Calculated properties

crystal; system; functional; remark; standard reduction potential vs SHE [V]
half-reaction [WOCl2(OH)2(H2O)]⁻(aq) + e⁻ ⇌ [WCl2(OH)4]²⁻(aq); -; ωB97M-V/C-PCM//B3LYP-D4 with no outer waters and a literature proton hydration energy; the same calculation in ωB97M-V/SMD missed its lab check; -1.22
the aqueous half-reaction [WOF2(OH)(H2O)2] + H⁺ + e⁻ ⇌ [WF2(OH)2(H2O)2]; -; ωB97M-V/C-PCM//B3LYP-D4 with no outer waters; the same calculation in ωB97M-V/SMD missed its lab check; -0.70
half-reaction [WO2F(OH)2(H2O)]⁻(aq) + e⁻ ⇌ [WOF(OH)4]²⁻(aq); -; PBE0-D3(BJ)/SMD//B3LYP-D4 with no outer waters and a literature proton hydration energy; "the same calculation in ωB97M-V/SMD missed its lab check; the method's mean absolute error on like measurements is 0.38 V"; -1.44
aqueous half-reaction [WO2F3(H2O)]⁻ + H⁺ + e⁻ → [WOF3(OH)(H2O)]⁻; -; PBE0-D3(BJ)/SMD//B3LYP-D4 with no outer waters; "the same calculation in ωB97M-V/SMD missed its lab check; the method's mean absolute error on like measurements is 0.38 V"; -0.52
aqueous half-reaction [CeF2(H2O)7]²⁺ + e⁻ ⇌ [CeF2(H2O)6]⁺ + H2O; -; PBE0-D3(BJ)/SMD//B3LYP-D4 with no outer waters and a literature proton hydration energy; "the same calculation in ωB97M-V/SMD missed its lab check; the method's mean absolute error on like measurements is 0.38 V"; 1.76
aqueous half-reaction [GeCl(OH)3] + 2 H⁺ + 2 e⁻ ⇌ [GeCl(OH)(H2O)2]; -; DLPNO-CCSD(T)/CBS//B3LYP-D4 plus ωB97M-V/SMD solvation with no outer waters; "the same calculation in ωB97M-V/SMD missed its lab check; the method's mean absolute error on like measurements is 0.29 V"; -0.23
the aqueous half-reaction [Co(C3H4N2)(H2O)5]³⁺ + e⁻ ⇌ [Co(C3H4N2)(H2O)5]²⁺; ligand, in any protonation state: imidazole; PBE0-D3(BJ)/SMD//B3LYP-D4 with no outer waters and a literature proton hydration energy; "the same calculation in ωB97M-V/SMD missed its lab check; the method's mean absolute error on like measurements is 0.38 V; a species may have a lower form"; 2.52
aqueous [TiF2(OH)3(H2O)]⁻ + e⁻ = [TiF2(OH)3(H2O)]²⁻; -; PBE0-D3(BJ)/SMD//B3LYP-D4 with 12 explicit outer waters; the method's mean absolute error on like measurements is 0.19 V; -0.90